First-principles data

wurtzite Zn0.67Mg0.33O with Sc on 12.5% of the cation sites and compensating vacancies on 6.25% of the cation sites, stress-free, one quasi-random Zn23Mg16Sc6O48 cell, single domain; DFT (LDA) (remark: not checked against measurements; functionals disagree widely); piezoelectric stress constant e33 2.78 C/m²
dissociation of surface-bound cyclo[C(CH)CCHCHCH] into cyclo[C(CH)CCCHCH]* and H* on Ni2Al3(10-11) terminated by Al; rev-vdW-DF2; carbon-hydrogen distance in the activated complex (bond being broken) 1.73 Å; magnitude of the imaginary frequency at the transition state in the rigid-slab approximation 933 cm⁻¹; net Bader charge on the adsorbate in the activated complex -3.49 e; ΔZPE‡ (forward) -0.19 eV
gas-phase reaction Zr(NH2)(OMe)3 → Zr(NH2)(OMe)2 + OMe; a collision-limit estimate on CCSD(T)//PBE0-D3(BJ) (remark: not checked against measurements); log10 of an upper bound on the high-pressure rate constant in s⁻¹ at 200 °C -33.5; log10 of an upper bound on the high-pressure rate constant in s⁻¹ at 300 °C -24.4; log10 of an upper bound on the high-pressure rate constant in s⁻¹ at 400 °C -17.9
hexagonal cobalt metal in P63/mmc, no. 194, in tension along [2-1-10], other stresses relaxed; DFT (r2SCAN) (remark: past the peak, where the crystal may have given way); true stress at 3.4% elongation 3.19 GPa
bixbyite diindium trioxide, nearest-neighbor Ti_In–Zn_In pair, charge +1, spin 1/2, on the In site with 6 O at a mean 2.19 Å and the In site with 6 O at a mean 2.19 Å, about C1 symmetry, nucleus: In with 6 O at 2.15 to 2.26 Å, 2.26 Å from the atom with the most spin; DD-PBE0 on HSE06 geometries (remark: a lower, rearranged state exists); e²Qq/h of ¹¹⁵In 169 MHz; spin density integrated over the atom's Voronoi cell -0.005 electrons
C interstitial near the polar-face interfaces of SiO2 on 4H-SiC, model 3, 0.6 Å into the amorphous SiO2 from interface 2, the C face, (000-1), of 4H-SiC against SiO2, bonded to 1 C + 1 O at charge +2, bonded to 1 C + 1 H + 1 O + 1 Si at charge -2, Fermi level at the VBM of 4H-SiC, against graphite; HISS (remark: one site in one model; includes a wider rearrangement of the stack; not checked against measurements); E_form(q = +2) 0.28 eV; E_form(q = +1) 1.48 eV; E_form(q = 0) 1.93 eV
polar orthorhombic (Pca21) HfO2 with Be on 3.12% of the cation sites and compensating vacancies on 1.56% of the O sites, clamped to the polar phase's (111) plane at +2% biaxial strain, in its own lowest orientation, one quasi-random Hf31BeO63 cell; r²SCAN+rVV10; effective number of nearest neighbors of Be 3.0; mean interatomic distance from Be to its bonded neighbors 1.562 Å; effective number of nearest neighbors of Hf 6.5; mean interatomic distance from Hf to its bonded neighbors 2.132 Å; effective number of nearest neighbors of O 3.2; mean interatomic distance from O to its bonded neighbors 2.108 Å
one CH4 molecule on free-standing monolayer h-BN with a pyrene-shaped 16-atom pore (four fused rings) whose 10 edge atoms are each terminated by one H, the relaxed defect's two sides differ, and one is called the upper; r²SCAN+rVV10 (remark: r2SCAN+rVV10 missed its lab check on the few such cases measured; the top lies outside the opening, and another way may avoid it; only a gas that has settled in a well meets a barrier); permeation TS energy (gas-phase reference) -0.098 eV
HfZrO4 in Pc, C on O's site next to La on Hf's site, polar orthorhombic phase, Hf and Zr in alternate (001) planes, charge -1, on the O site with 2 Hf at 2.12 to 2.24 Å and 2 Zr at 2.15 to 2.26 Å, atom: O with 1 Zr at 2.02 Å, 1 Hf at 2.05 Å and 1 La at 2.29 Å, 2.3 Å from the defect; HSE06 ΔSCF on r²SCAN geometries (remark: such values missed their lab check); O 1s binding energy shift with respect to the corresponding site in the pristine bulk -0.48 eV; ΔE_B(O 1s) relative to the perfect-crystal O site average -0.72 eV
aqueous species Sn(NH3)(H2O)4²⁺, roughly square pyramidal, singlet; ωB97M-V/SMD//B3LYP-D4 with no outer waters; Sn charge in Knizia's intrinsic atomic orbital scheme 1.20 e; intrinsic atomic orbital charge on the ammonia ligand 0.28 e; mean IAO charge of the aqua ligands 0.13 e; most positive IAO partial charge among the hydrogen atoms 0.435 e
(-111)-oriented monoclinic HfO2 after surface hydroxylation (2.3 × 10¹⁴ terminal and 2.3 × 10¹⁴ bridging OH groups/cm²), reacted SiMe3F (split into C3H9Si (on O) and F (on Hf)), coverage 0.76 per nm²; r²SCAN on r²SCAN+rVV10 geometries (remark: other products may be lower); adsorbate-induced vacuum level shift relative to the adsorbate-free surface -0.44 eV
Ru(10-11) with one top-layer Ru atom replaced by Zn; rev-vdW-DF2; Δz of Zn from the topmost clean-surface atoms (positive outward) 0.22 Å; Zn displacement from the ideal lattice site 0.24 Å; closest zinc–ruthenium contact distance 2.66 Å; Bader charge on Zn 0.20 e; largest shift in a host atom's position 0.06 Å
inward transport of S at the Al-terminated γ-TiAl(110) surface, indices of the four-atom cell, 1.5 S atoms/nm², from its most stable site up to 2.15 Å deep to that 2.15 to 5 Å deep; BEEF-vdW on rescaled rev-vdW-DF2 geometries (remark: not checked against measurements; metastable, as a structure with a displaced host atom lies lower); zero-point-exclusive overall barrier height 2.30 eV
amorphous indium gallium zinc oxide with an atomic ratio of In:Ga:Zn = 1:3:6, O atom (bonded to 1 In, 1 Ga and 2 Zn; 3.31 Å from the defect) at an O vacancy holding one H (charge +1; as H on metal; the missing O was bonded to 4 Zn; nearest metals Zn at 1.8 Å, Zn at 2.1 Å, Zn at 2.7 Å, Zn at 2.8 Å and Ga at 3.5 Å); DFT (r2SCAN) (remark: not checked against measurements; a learned potential made the glass; without the cell's charged background, about 0.2 eV higher per unit of positive charge; with the core hole its sign may differ); initial-state oxygen 1s core-electron binding energy minus its mean value in the film without defects 0.29 eV; O 1s binding energy shift without final-state effects, relative to the same atom in the absence of the defect -0.01 eV
Sc/W co-doped tetragonal HfO2 (P42/nmc) with 12.5% Sc and 6.25% W on the cation sites, stress-free, one quasi-random Hf26Sc4W2O64 cell; DFT (LDA) (remark: the same calculation in r2SCAN+rVV10 missed its lab check; the tetragonal cell is distorted, and is tetragonal only on average); relative energy with respect to the ferroelectric Pca2_1 phase 25.7 meV per formula unit
a-GaZnO (Ga:Zn = 2:1), O atom (bonded to 3 Ga; 2.55 Å from the defect) at an O vacancy holding one H (charge -1; as H on metal; the missing O was bonded to 2 Ga and 1 Zn; nearest metals Zn at 1.8 Å, Ga at 1.8 Å, Ga at 2.4 Å, Ga at 3.0 Å and Ga at 3.2 Å); DFT (r2SCAN) (remark: such values missed their lab check; a learned potential made the glass; it may ionize in a larger cell; metals trap two of the electrons); oxygen-17 quadrupolar coupling C_Q 4.09 MHz; asymmetry parameter η of the electric field gradient tensor 0.79
inward diffusion of C at the Si/Ti-terminated C54-TiSi2(131) surface, axes a < b < c, 1.4 C atoms/nm², from its most stable site up to 2.15 Å deep to that 2.15 to 4.3 Å deep; rev-vdW-DF2 (remark: not checked against measurements; a host atom moved far off its site); zero-point-exclusive overall barrier height 1.49 eV; ZPE(TS) − ZPE(IS) -0.02 eV; pre-exponential factor k_0 of the rate coefficient at 300 °C 6.6e+12 s⁻¹
amorphous In-Ga-Zn oxide (In:Ga:Zn = 2:1:3), Zn atom (bonded to 4 O at 1.97 to 2.01 Å), defect-free, quenched sample 6; HSE06 on r²SCAN geometries (remark: such values missed their lab check; a learned potential made the glass); C_Q(⁶⁷Zn) 44.2 MHz
a-InZnO (In:Zn = 2:1), O atom (bonded to 4 In; 3.28 Å from the defect) at an O vacancy with one H 3.7 Å away (charge -1; as H on metal; the missing O was bonded to 1 In and 2 Zn; the metals nearest to the vacant site are Zn at 1.7 Å, In at 1.8 Å, Zn at 1.8 Å, Zn at 3.0 Å and In at 3.4 Å); LAK on r²SCAN geometries (remark: such values missed their lab check; a learned potential made the glass; it may ionize in a larger cell; metals trap two of the electrons, and in HSE06 such forms are almost never as stable as charge +1); oxygen-17 quadrupolar coupling C_Q -2.19 MHz
reaction Ru(acac)2(CO)2* → Ru(acac)(CO)2* + acac* on Al-terminated RuAl(100) precovered with 2.5 CH3 per nm², 1.61 nm² cell, acac: acetylacetonate; harmonic transition-state theory on RPBE//rev-vdW-DF2 (remark: any barrier to entering the layer is left out; may be too fast, as any rise to the separated fragments isn't counted); log10 of the reactive sticking coefficient at 300 °C, neglecting site blocking by the layer -0.4
reaction [SiO2(OH)2]²⁻ + C7H6O3 ⇌ [SiO(C7H4O3)(OH)2]²⁻ + H2O in aqueous solution, ligand, in any protonation state: salicylate; ωB97M-V/SMD//B3LYP-D4 with no outer waters (remark: not checked against measurements, and ωB97M-V/SMD's mean absolute error on binding constants is 9.3 log units); log10 equilibrium constant (25 °C) 12.8; Δ_rG° at 25 °C -73.3 kJ mol⁻¹
reactant complex of the gas-phase protolysis MoHCp2I + HI → MoCp2I2 + H2, singlet; ωB97X-D3(BJ); H–H distance (bond formed in the reaction) 1.64 Å; MBO(H–H) for the bond made in the reaction 0.06
intermediate of the gas-phase protolysis Ti(CH3)2Cp2 + HI → Ti(CH3)Cp2I + CH4, singlet, whose only reacting bonds are the old Ti-C and the new H-C; PW6B95-D3(BJ)//ωB97X-D3(BJ) (remark: not checked against measurements); relative enthalpy at 298 K (vs. separated reactants) -54.7 kJ mol⁻¹
reaction Cu(hfac)(vtms)(g) + 2 Al(CH3)3(g) → CuAl2(s) + vtms(g) + 11/16 CF2CCHCCF(g) + 63/16 CH3F(g) + 2 CO(g) + 13/8 CH4(g), hfac: hexafluoroacetylacetonate, vtms: vinyltrimethylsilane, SiC5H12; CCSD(T) with measured sublimation enthalpies and rev-vdW-DF2's formation energy of the solid; enthalpy of reaction at 298 K 4.12 eV